Computed values

Task: estimate the DFT-r2SCAN result for Mo7 Nb1 in P4/mmm, tetragonal.
Answer: formation energy per atom -0.05 eV atom⁻¹

Task: estimate the DFT-HSE06 result for Cu1 Hg2 In1 Se4 in Cm, monoclinic.
Answer: mean free path above which phonons carry half of the heat at 300 K (Boltzmann transport, HSE06) 19.2 nm and 4ph share of the total scattering rate of heat-carrying phonons at 300 K (HSE06 phonon BTE) 33.7 %

Task: estimate the DFT-r2SCAN result for Bi1 Mn2 O6 in P-31m, trigonal.
Answer: ratio of the second-largest to the largest principal plasma energy 0.88, planar-surface αs 73 %, T_vis (daylight, 10 nm thick film) 68 %, plasmonic quality factor −ε1/ε2 at 633 nm 0.00, optical reflectance for 633 nm light 20 % and reflectance difference between polarizations at 633 nm 0 points

Q: What does DFT-r2SCAN give for La2Pd2O7 in Fd-3m?
A: The κph,a (300 K, r2SCAN BTE) is 8.92 W/(m·K), the lattice contribution to the thermal conductivity along b at 300 K (Boltzmann transport, r2SCAN meta-GGA) is 8.92 W/(m·K), the lattice thermal conductivity along the c axis at 300 K (BTE, r2SCAN) is 8.92 W/(m·K), the thermal-conductivity-weighted median phonon mean free path at 300 K from r2SCAN BTE calculations is 91.1 nm, the isotopically pure average lattice thermal conductivity at 300 K (r2SCAN, BTE) is 9.00 W/(m·K) and the fractional four-phonon contribution to the inverse lifetime of heat-carrying phonons at 300 K from Boltzmann transport theory at the r2SCAN level is 12.5 %.